Calculated properties

## amorphous InGaZnO4 of low density (4.75 g/cm³), O atom (bonded to 2 Ga and 1 Zn; 3.78 Å from the defect) at interstitial H (charge -1; as a hydroxyl; nearest metals Ga at 2.3 Å, In at 2.6 Å, Zn at 3.0 Å, Ga at 3.1 Å and In at 3.1 Å)
r2SCAN results
remark: such values missed their lab check; a learned potential made the glass; metals trap two of the electrons, and in HSE06 such forms are almost never as stable as charge +1
electric quadrupole coupling constant C_Q of the O-17 nucleus: 5.88 MHz
η_Q: 0.18